Simulation summary

crystal	symmetry	case	theory	remark	formation energy E_f [eV]
Nb5Fe4Si4	I4/m	neutral Nb-on-Si antisite, 26-atom cell, from the pure elements	LDA	doubtful: it includes the strain energy of another functional's geometry	4.09
Sc₈As₃Te₃Se	R-3m, rhombohedral	neutral point defect Hᵢ, 30-atom cell, from the pure elements	mBEEF	doubtful: it includes the strain energy of another functional's geometry	-0.49
Ni3Se4O10Cl2	C2/m	neutral Se-on-Cl antisite, 38-atom cell, from the pure elements	r²SCAN	not the ground state	2.45
Hf3Zr7Ga3Sb3	P-62m	neutral Zr-on-Hf antisite, 32-atom cell, from the pure elements	PBEsol	-	-0.30
SnGeSTe	Pm, monoclinic	neutral point defect V_Ge, 32-atom cell, from the pure elements	r²SCAN	doubtful: it includes the strain energy of another functional's geometry	-1.00
CoCs₃H₆	Fm-3m, cubic	neutral point defect V_H, 30-atom cell, from the pure elements	HSE06	doubtful: it includes the strain energy of another functional's geometry	0.77
CuIrMg₄	P4/mmm, tetragonal	neutral point defect Cu_Mg (13-fold site), 24-atom cell, from the pure elements	PBEsol	-	0.79
AlZn	P4/nmm, tetragonal	neutral point defect Al_Zn, 32-atom cell, Al-rich	r²SCAN	-	0.08
BiSnRb	P6₃mc, hexagonal	neutral point defect Oᵢ, 24-atom cell, from the pure elements	r²SCAN+D3(BJ)	-	-2.59
Al₄GaRhSc	P4/mmm, tetragonal	neutral point defect V_Rh, 28-atom cell, from the pure elements	HSE06	doubtful: it includes the strain energy of another functional's geometry	4.23
Sc₈P₃Te₃S	R-3m, rhombohedral	neutral point defect Sᵢ, 30-atom cell, from the pure elements	PBEsol	-	-4.35
MoBiO4	Pnc2	neutral Bi-on-Mo antisite, 24-atom cell, from the pure elements	PBEsol	doubtful	0.99
Zn₄Cd₂SeTe₅	P1, triclinic	neutral point defect V_Te (site 5 of 5), 24-atom cell, from the pure elements	HSE06	doubtful: it includes the strain energy of another functional's geometry	2.77
Cd₄MgS₃Se₂	P1, triclinic	neutral point defect V_Se (site 2 of 2), 30-atom cell, from the pure elements	PBEsol	-	2.55
Sb₆Se₂Te₇	Cm, monoclinic	neutral point defect V_Sb (site 3 of 6), 45-atom cell, from the pure elements	rVV10	-	1.42
GaMn₄Hf	F-43m, cubic	neutral point defect Ga_Hf, 24-atom cell, from the pure elements	PBEsol	-	1.90
Sn₄Cu₁₁Ni	Pmm2, orthorhombic	neutral point defect Sn_Cu (site 2 of 6), 32-atom cell, from the pure elements	PBEsol	doubtful	1.21
ZrHfO₄	I4₁md, tetragonal	neutral point defect Zr_Hf, 24-atom cell, from the pure elements	r²SCAN	-	0.10
AlGa₇N₆P₂	Pm, monoclinic	neutral point defect Al_Ga (site 5 of 5), 32-atom cell, from the pure elements	LDA	doubtful: it includes the strain energy of another functional's geometry	-1.41
Al₂Ga₃P₄Sb	Imm2, orthorhombic	neutral point defect Ga_Al (next to 2 P and 2 Sb), 50-atom cell, from the pure elements	OFR2	doubtful: it includes the strain energy of another functional's geometry	0.21
Al₅Ga₂Sb₇	I-4m2, tetragonal	neutral point defect V_Sb (site 1 of 4), 28-atom cell, from the pure elements	r²SCAN	-	3.17
Ag₃RbSe₂	C2/m, monoclinic	neutral point defect Seᵢ, 36-atom cell, from the pure elements	PBEsol	-	1.26
Al₃InAs₃Sb	C2, monoclinic	neutral point defect V_As (next to 2 Al and 2 In), 48-atom cell, from the pure elements	PET-OMat-S (machine-learned potential)	-	2.68
Ga₂In₂S₃Se₃	C2, monoclinic	neutral point defect In_Ga, 30-atom cell, from the pure elements	LDA	doubtful: it includes the strain energy of another functional's geometry	-0.18
Ga₈TeSe₅S₂	Pm, monoclinic	neutral point defect Teᵢ, 32-atom cell, from the pure elements	PET-MAD-S 1.6+D3(BJ) (machine-learned potential)	-	2.23
Al₄InCuO₈	F-43m, cubic	neutral point defect Cu_In, 56-atom cell, from the pure elements	SCAN+rVV10	doubtful: it includes the strain energy of another functional's geometry	1.09
PbPd₂Sc₂	P4/mbm, tetragonal	neutral point defect V_Pb, 30-atom cell, from the pure elements	r²SCAN	-	2.15
TaCaGe	P4/nmm, tetragonal	neutral point defect Cᵢ, 24-atom cell, from the pure elements	HSE06	doubtful: it includes the strain energy of another functional's geometry	-0.71
Y₃MgN	Pm-3m, cubic	neutral point defect V_N, 40-atom cell, from the pure elements	PBEsol	-	4.03
ZrPtSe2Te2	P-3m1	neutral Se-on-Te antisite, 24-atom cell, from the pure elements	LDA	doubtful: it includes the strain energy of another functional's geometry	-0.04
Rh₇V	Fm-3m, cubic	neutral point defect Rh_V, 32-atom cell, Rh-rich	r²SCAN	-	-0.09
Co₄Rh₂MoW	Amm2, orthorhombic	neutral point defect V_W, 32-atom cell, from the pure elements	PBEsol	-	3.73